Calculated properties

compound & space group & system & functional & result \\
\hline
ZnAgAu2Zr2Mg2 & P-4m2 & - & mBEEF & E_form -0.56 eV per atom \\
AuBaH3 & R3m & - & HSE06 & calculated lowest direct band-gap energy E_dir 3.516 eV \\
CuAg2SiTe4 & I-42m & +3% axial strain in the [001] direction & PET-OMAD-S (machine-learned potential) & lowest q = 0 optical phonon frequency ν_opt (minus sign if imaginary) 43.38 1/cm \\
Tl2SiCl6 & Fm-3m & - & r²SCAN & lowest q = 0 optical phonon frequency ν_opt (minus sign if imaginary) 32.65 1/cm \\